Ga5AlN4P2 (P3m1, trigonal) was studied in PET-MAD-S 1.6 (machine-learned potential), where its lowest optical phonon frequency at Γ (imaginary shown as negative) equals 56.82 cm⁻¹. Within PET-OMat-S (machine-learned potential), niobium phosphide (NbP) (I4_1md, tetragonal) (under biaxial strain of +1% in the (001) plane, other dimensions fixed) is found to have a lowest optical phonon frequency at Γ (imaginary shown as negative) of 174.0 cm⁻¹. Within PET-OMat-S (machine-learned potential), NiAs-type CrTe is found to have a lowest optical phonon frequency at Γ (imaginary shown as negative) of 103.8 cm⁻¹. the Pt-Cu-Sn compound PtCuSn2 (P-3m1, trigonal) was studied in PET-OMat-S (machine-learned potential), where its lowest optical phonon frequency at Γ (imaginary shown as negative) equals 94.41 cm⁻¹. wurtzite GaAs (P6_3mc, hexagonal) (under uniaxial strain of +3.6% in the [0001] direction, other dimensions fixed) was studied in MACE-MPA-0 (machine-learned potential), where its lowest optical phonon frequency at Γ (imaginary shown as negative) equals 59.99 cm⁻¹. the Pt-Ag-Cu-Co compound PtAgCuCo (Pmmm, orthorhombic) was studied in PET-OMat-S (machine-learned potential), where its lowest optical phonon frequency at Γ (imaginary shown as negative) equals 96.92 cm⁻¹. Within PET-OMat-S (machine-learned potential), InGaAlAs3 (P3m1) is found to have a lowest optical phonon frequency at Γ (imaginary shown as negative) of 43.85 cm⁻¹. Within PBEsol, cubic LaOF (F-43m, cubic) is found to have a lowest optical phonon frequency at Γ (imaginary shown as negative) of 236.4 cm⁻¹, an average electronic part of the relative permittivity of 3.818, an orientationally averaged refractive index in the long-wavelength limit of 1.954 and a Δn (ne − no) of 0.000. Within EAM (force field), the Ti-W-Co compound Ti3WCo8 (R3m, rhombohedral) is found to have a lowest optical phonon frequency at Γ (imaginary shown as negative) of 62.87 cm⁻¹. Within MACE-MPA-0 (machine-learned potential), FeCo3PtNi3 (P-4m2) is found to have a lowest optical phonon frequency at Γ (imaginary shown as negative) of 117.2 cm⁻¹. AlPS4 (P-42c, tetragonal) was studied in LDA, where its lowest optical phonon frequency at Γ (imaginary shown as negative) equals 72.61 cm⁻¹. Within PBEsol, gallium aluminum antimonide (GaAlSb2) (R3m, rhombohedral) ((0001) in-plane biaxial strain of -2.4%) is found to have a lowest optical phonon frequency at Γ (imaginary shown as negative) of 42.99 cm⁻¹. Within PBEsol, the Nb-Mo-Ru compound NbMoRu2 (P4/mmm, tetragonal) ((100) in-plane biaxial strain of -0.75%) is found to have a lowest optical phonon frequency at Γ (imaginary shown as negative) of 115.6 cm⁻¹. B2NP (R3m, rhombohedral) was studied in PET-MAD-S 1.6 (machine-learned potential), where its lowest optical phonon frequency at Γ (imaginary shown as negative) equals 308.1 cm⁻¹. Within MACE-MPA-0 (machine-learned potential), a sheet of ScSbSe2Te is found to have a lowest optical phonon frequency at Γ (imaginary shown as negative) of 54.15 cm⁻¹. Within PBEsol, Li4OI2 (I4/mmm, tetragonal) is found to have a lowest optical phonon frequency at Γ (imaginary shown as negative) of 64.13 cm⁻¹.